First-principles data

## rock-salt PbSe, iridium on the lead site (IrPb), in the growth that favours it most, with chemical potentials relative to the elements of 0 eV for Ir and -0.71 eV for Pb
r2SCAN+rVV10 with HSE06 band edges results
remark: not checked against measurements
defect formation energy at the valence band maximum (q = +1): 1.57 eV
defect formation energy at the valence band maximum (q = -3): 4.66 eV
energy of defect formation with the Fermi level at the gap centre: 1.93 eV